Simulation summary

Formula & Case & Functional & Remark & Most stable charge state when E_F lies at the CBM of a-InGaZnO4 [e] \\
\hline
an O vacancy near the interface of amorphous SiO2 on amorphous InGaZnO4 (model 2) & 0.5 Å into the amorphous InGaZnO4 from interface 1 & TASK & one site in one model; shallow levels aren't counted; includes a wider rearrangement of the stack; a lower structure may be missing & -2 \\